1. Si substitution for Ir at the coincidence-lattice interface between IrAl(110) and O-terminated α-quartz SiO2(0001), solute on the most open Ir site, one per 1.27 nm², 10:6 cell match, 0° rotation, SiO2 strain 1.4% and -0.6%: r2SCAN (remark: not checked against measurements; an idealized interface, with no sites tried inside the SiO2; the partner has distorted; the host has moments that may be an artifact) segregation energy from a substitutional site in bulk IrAl (negative if bound) -6.11 eV
2. monoclinic ZrO2 (P21/c), vanadium (V, which isn't a vacancy) on Zr's site, charge 0, spin 1/2, about C1 symmetry, nucleus: Zr with 7 O at 2.04 to 2.29 Å, 3.15 Å from the atom with the most spin: HSE06 (remark: hardly checked against measurements for such a metal; the isotropic part is numerically unsure by about 3 MHz; the isotropic part lacks core polarization) principal ⁹¹Zr hyperfine value (smallest in size) -13.5 MHz, principal ⁹¹Zr hyperfine value (middle in size) -14.3 MHz, principal ⁹¹Zr hyperfine value (largest in size) -17.1 MHz
3. hydroxylated m-HfO2(-111) with 2.3 terminal OH, 2.3 bridging OH and 2.3 H2O per nm², reaction O-H* + Hf(NMe2)4 → O-Hf(NMe2)3* + HNMe2 (first ligand exchange), lateral cell size 1.31 nm²: rev-vdW-DF2//r2SCAN+rVV10 (remark: not checked against measurements) reaction energy (from the separated reactants to the separated products) -1.85 eV, reaction energy (from the separated reactants to the separated products, at the best site found) -2.53 eV, reaction energy (from the separated reactants to the adsorbed products, before desorption) -2.29 eV, desorption energy of the gaseous product 0.44 eV
4. Mo (#229), randomly placed Br atoms on Mo sites, concentration of 6.0 per 100 host sites: PBEsol typical distance from Br to the nearest Br 3.32 Å, typical distance from Br to the nearest Mo 2.60 Å, typical distance from Mo to the nearest Mo 2.67 Å
5. amorphous multicomponent oxide with In, Ga and Zn cations in a mole ratio of 1:4:1, O atom (bonded to 1 In, 1 Ga and 1 Zn; 3.69 Å from the defect) at an O vacancy (charge 0; the missing O was bonded to 1 In, 1 Ga and 1 Zn; nearest metals Ga at 1.5 Å, In at 1.8 Å, Zn at 2.5 Å, Ga at 3.3 Å and Ga at 3.5 Å): r2SCAN (remark: not checked against measurements; a learned potential made the glass; with the core hole its sign may differ) initial-state O 1s binding-energy shift (relative to its element's mean in the defect-free film) -0.30 eV, initial-state O 1s binding-energy shift (relative to the same atom without the defect) 0.01 eV
6. a-In-Zn-O (cation ratio In:Zn = 2:1), O atom (bonded to 2 In and 1 Zn; to 2 In and 2 Zn without the defect; 3.99 Å from the defect) at an O vacancy (charge +2; the missing O was bonded to 3 In and 1 Zn; nearest metals In at 2.3 Å, In at 2.3 Å, In at 2.6 Å, Zn at 2.7 Å and In at 3.3 Å): r2SCAN (remark: such values missed their lab check; a learned potential made the glass; includes a lasting rearrangement of the glass) quadrupole coupling C_Q of ¹⁷O 5.14 MHz, field-gradient asymmetry η 0.41
7. 4H-SiC (P63mc), Sc on Si's site next to Ti on Si's site, 4H polytype, charge 0, spin 1/2, on the quasi-cubic site of Si and the quasi-cubic site of Si, about C1 symmetry, nucleus: Si with 4 C at 1.87 to 1.88 Å, 1.87 Å from the atom with the most spin: HSE06 (remark: the isotropic part lacks core polarization) isotropic ²⁹Si hyperfine coupling a 29.3 MHz, axial ²⁹Si hyperfine coupling b (A∥ = a + 2b) 0.75 MHz
8. bare Ag(111), band of the symmetric N-C stretch of CH3 bonded to N (one mode per cell) at the reacting site after the step SiMe3(NMe2) → SiMe3* + NMe2*, 1.2 nm² cell: r2SCAN+rVV10 (remark: such values missed their lab check in r2SCAN+rVV10; the product may have lower forms) harmonic wavenumber 922 cm-1, harmonic wavenumber with D in place of H 808 cm-1
9. (101) surface of α-cristobalite SiO2 with 4.9 Q³ silanols/nm², band of the skeletal bend at CH bonded to two C and Ru (2 modes per cell) at the reacting site before the step O-Ru(C5H5)(CO)2* + H2O → O-Ru(OH)(CO)2* + CpH (earlier: RuCpEt(CO)2 binds at O-H and loses Et as C2H6), A_cell = 1.6 nm²: rev-vdW-DF2 (remark: such values missed their lab check in r2SCAN+rVV10) harmonic wavenumber (intensity-weighted mean) 592 cm-1
10. clean Co(0001), band of the bend of NH bonded to C and two Co (the 3rd highest in wavenumber of 3 such; one mode per cell) at the reacting site after the step aniline → NHPh* + H* (aniline dissociates at a bond to H), A_cell = 0.8 nm²: r2SCAN+rVV10 (remark: such values missed their lab check in r2SCAN+rVV10; the product may have lower forms) harmonic wavenumber 684 cm-1
11. hafnon (HfSiO4), complex of a substitutional lanthanum impurity at the hafnium site and a substitutional lanthanum impurity at the hafnium site, charge -1, spin 1/2, about C2h symmetry, nucleus: O with 1 Si at 1.60 Å, 1 Hf at 2.09 Å and 1 La at 2.50 Å, 2.47 Å from the atom with the most spin, mean of 2 alike: HSE06 (remark: the sign means little, as η is near 1) quadrupole coupling eQVzz/h of ¹⁷O 3.10 MHz, field-gradient asymmetry η 0.99
12. B on Si's site near the interface of SiO2 on Si(001) (model 3), 3.5 Å deep in Si, measured from interface 1: r2SCAN (remark: one site in one model; shallow levels aren't counted) stable charge across the gap of Si -1 e
13. bare (10-10) β-Si3N4, surface Si atom (bonded to 3 N, and to N of the adsorbate; 0.4 Å above the adsorbate-free surface's top heavy atom) beside intact adsorbed SiMe3(NMe2), surface coverage 0.76 nm⁻²: HSE06 ΔSCF on r2SCAN+rVV10 geometries (remark: its lab check passed, but had no case like this; a bond of the surface opens) core-level Si 2p3/2 binding energy (from the vacuum level of the adsorbate-free surface, calibrated to one measured line) 107.95 eV, core-level Si 2p3/2 binding-energy shift (relative to the substrate's own line) 0.52 eV
14. RhAl (#221), rhenium diffusing by the vacancy mechanism, replacing aluminum, with an aluminum-site vacancy as its partner: PBEsol on r2SCAN geometries (remark: the same calculation in r2SCAN missed its lab check) activation energy of diffusion at a fixed vacancy concentration 3.34 eV
15. a Ge dangling bond (backed by two Ge and one Si) near the interface of SiO2 on relaxed Si0.25Ge0.75(001), 0.5 Å into the Si0.25Ge0.75 from interface 2, total charge 0, reaction: Ge• + HF → Ge-F + H: HSE06 (remark: one path at one site in one model; the released atom ends up bonded, not free; not checked against measurements) forward barrier 1.27 eV, reverse barrier 1.37 eV, reaction energy (final less initial state) -0.10 eV
16. BN (#216), migration of the tantalum interstitial, path: the lowest for long-range travel, charge +2: PBEsol (remark: not checked against measurements) lowest principal value of the saddle's elastic dipole less the ground state's orientation average (positive if it expands the crystal) -28.1 eV, middle principal value of the saddle's elastic dipole less the ground state's orientation average (positive if it expands the crystal) 15.0 eV, highest principal value of the saddle's elastic dipole less the ground state's orientation average (positive if it expands the crystal) 19.1 eV